[HSEsol] SnCrSrBaO₆ (F4̄3m): largest spin moment on one atom = 2.224 μB
[HSE06] Ga₂MoNaF₆ (Fm3̄m): largest spin moment on one atom = 2.590 μB
[mBEEF] Al₂InAs₂Sb (Cm): hole mass (harmonic mean over directions) = 0.193 m_e
[HSE06] CdAgY₂ (P4/mmm), ε_biax = +1.2% in the (001) plane: computed band gap = 0.0 eV
[r2SCAN+rVV10+SOC] SrLi6Zn4 (P-6m2), on the lattice of SrMg6Zn4: density of states within about 0.4 eV of the Fermi level = 0.457 states/eV per atom
[rMS-RPBEl] Al₂Au₂Mg₂Sr (R3̄m): density of states within about 0.2 eV of the Fermi level = 0.517 states/eV per atom
[HISS] Cu₃CS₄ (I4̄2m), +1% [001] uniaxial strain (remark: doubtful: the average over energy may be far from the value at the Fermi level itself, and can even change the other way): density of states within about 0.2 eV of the Fermi level = 0.548 states/eV per atom
[PET-MAD-S 1.6 (machine-learned potential)] Al₄BAs₄Sb (R3m): volume = 22 Å³ per atom